DFT results

When W substituting for Ru (next to 2 Al, 2 Rh, 4 Ru and 6 Ti) in Ti2Ru3RhAl2 (Pmm2) (1 in 12) is calculated with OFR2, the average DOS within approximately ±0.4 eV of the Fermi level is 0.512 states/eV per atom.
When a germanium substitutional on arsenic (Ge(As)) in Bi₂AuAs (R3m) (1 in 7) is calculated with HSE06 hybrid DFT, the average DOS within approximately ±0.4 eV of the Fermi level is 0.384 states/eV per atom.
When Sr4In2N (I41/amd) is calculated with r2SCAN+SOC, the average DOS within approximately ±0.4 eV of the Fermi level is 0.423 states/eV per atom.
We ran DFT (PBEsol) on IrScBa₂O₆ (Fm3̄m) and found that its average DOS within approximately ±0.4 eV of the Fermi level is 0.434 states/eV per atom, its spin polarization ratio near the Fermi energy is -17.70 % and its largest on-site spin moment is 0.788 μB.
We ran MS-PBEl on Al₉Ag₂Ca₃ (C2/m) and found that its average DOS within approximately ±0.4 eV of the Fermi level is 0.241 states/eV per atom.
When ordered BeZn₀.₅Cd₀.₅Si₂P₄ (C2) is calculated with r2SCAN meta-GGA, the average DOS within approximately ±0.4 eV of the Fermi level is 0.077 states/eV per atom and the energy relative to the composition-weighted average of BeZnSi₂P₄ and BeCdSi₂P₄ in their Ama2 forms is -0.144 meV per atom.
We ran DFT (PBEsol) on A15 Mo3Pt (Pm-3n) and found that its average DOS within approximately ±0.4 eV of the Fermi level is 1.004 states/eV per atom.
When a copper substitutional on manganese (Cu(Mn)) (7-fold site) in Mn₃LaGe₂ (P6₃/mmc) (16.7% Cu) is calculated with HSE06 hybrid DFT, the average DOS within approximately ±0.4 eV of the Fermi level is 0.351 states/eV per atom, the spin polarization ratio near the Fermi energy is -13.40 %, the net spin magnetization integrated over the cell is 21.89 μB and the largest on-site spin moment is 4.515 μB.
When Y₆P₅As (C2/m) is calculated with HSEsol, the average DOS within approximately ±0.4 eV of the Fermi level is 0.067 states/eV per atom.
When HfTaFe2Ga10 (I4/mmm) is calculated with DFT (PBEsol), the average DOS within approximately ±0.4 eV of the Fermi level is 0.445 states/eV per atom and the energy relative to the composition-weighted average of TaFeGa₅ and HfFeGa₅ in their P4/mmm forms is -0.760 meV per atom.
We ran vdW-DF2 on UFeGa5 (P4/mmm) and found that its average DOS within approximately ±0.4 eV of the Fermi level is 0.933 states/eV per atom, its spin polarization ratio near the Fermi energy is 19.80 % and its largest on-site spin moment is 1.417 μB.
We ran r2SCAN meta-GGA on a cadmium substitutional on palladium (Cd(Pd)) (next to 6 Au and 6 Pd) in Au₆Pd₅ (C2/m) (1 in 15) and found that its average DOS within approximately ±0.4 eV of the Fermi level is 0.581 states/eV per atom.
When Y4SiPTe2 (P2/m) is calculated with DFT-LDA, the average DOS within approximately ±0.4 eV of the Fermi level is 0.289 states/eV per atom.
When GaNbTiC (P6̄m2) is calculated with DFT (PBEsol), the average DOS within approximately ±0.4 eV of the Fermi level is 0.328 states/eV per atom.
We ran HISS on Co₃IrTe₈ (C2/m) and found that its average DOS within approximately ±0.4 eV of the Fermi level is 0.345 states/eV per atom.
We ran DFT-LDA on AlAuCaSr (Amm2) and found that its average DOS within approximately ±0.4 eV of the Fermi level is 0.770 states/eV per atom.
When NiPdZn10 (Imm2) is calculated with mBEEF, the average DOS within approximately ±0.4 eV of the Fermi level is 0.275 states/eV per atom.
When a tin substitutional on gallium (Sn(Ga)) (site 1 of 3) in ordered In₀.₂₅Ga₀.₇₅As₀.₇₅Sb₀.₂₅ (R3m) (1 in 12) is calculated with r2SCAN+D3(BJ)+SOC, the average DOS within approximately ±0.4 eV of the Fermi level is 0.148 states/eV per atom.
We ran r2SCAN meta-GGA on TiPt4Ni3Si8 (Pm) and found that its average DOS within approximately ±0.4 eV of the Fermi level is 0.384 states/eV per atom.
We ran GAM on a neutral vacancy on the palladium sublattice (V(Pd)) (site 5 of 5) in Au₃Pd₁₂Mo (P4/mmm) (32-atom cell) and found that its average DOS within approximately ±0.4 eV of the Fermi level is 1.120 states/eV per atom.
We ran r2SCAN meta-GGA on neutral antisite magnesium on the indium sublattice (Mg(In)) (site 4 of 5) in Sn₃In₁₂Mg (P4/mmm) (32-atom cell) and found that its average DOS within approximately ±0.4 eV of the Fermi level is 0.422 states/eV per atom.
When a neutral vacancy on the carbon sublattice (V(C)) in Y₃MgC (Pm3̄m) (40-atom cell) is calculated with r2SCAN meta-GGA, the average DOS within approximately ±0.4 eV of the Fermi level is 0.934 states/eV per atom.
When a neutral lithium interstitial defect (Liᵢ) in CeC₃O₆H₃ (R3m) (26-atom cell) is calculated with DFT (PBEsol), the average DOS within approximately ±0.4 eV of the Fermi level is 0.580 states/eV per atom, the spin polarization ratio near the Fermi energy is 77.56 %, the net spin magnetization integrated over the cell is 2.864 μB and the largest on-site spin moment is 1.044 μB.
When a silver substitutional on iridium (Ag(Ir)) in ZnNi₈Ir₂ (C2/m) (1 in 6) is calculated with r2SCAN meta-GGA, the average DOS within approximately ±0.4 eV of the Fermi level is 1.015 states/eV per atom, the spin polarization ratio near the Fermi energy is -49.79 % and the largest on-site spin moment is 0.743 μB.